Simulation summary

Calculations on Hf3TaC (space group Pm-3m) with LDA+SOC yield a frequency of the lowest Γ-point optical mode (negative values denote imaginary frequencies) of 108.0 1/cm.
With LDA, we obtain for SrPb2SiCl2 (space group Immm) an E_form of -0.93 eV per atom.
With GGA-PBEsol, we obtain for Rh₃CuNi₄ (space group #123) a volume per atom of 11.7 Å³ per atom.
Calculations on YInO3 (space group Pnma) with LDA yield an E_form of -2.83 eV per atom.